Simulation summary

Task: estimate the r2SCAN+rVV10 result for the reaction O-[C3H9Si]* + Zr(NMe2)4 → O-Zr(NMe2)3* + [C3H9Si]NMe2 (Zr(NMe2)4 = tetrakis(dimethylamido)zirconium) at a full inhibitor layer of (dimethylamino)trimethylsilane (bound by SiMe3(NMe2) + H* → SiC3H9* + C2H7N; 2.8 per nm²), less one molecule per cell, on a-SiO2 (4.1 OH/nm²) (lateral cell area: 1.45 nm²) (remark: one patch of a glass that a learned potential made; the slab has a lower form).
Answer: Bader charge of the reacting O atom at the transition state -1.68 e, Bader charge of the reacting Si atom at the transition state 2.98 e, Bader charge of the reacting Zr atom at the transition state 2.35 e and Bader charge of the reacting N atom at the transition state -1.24 e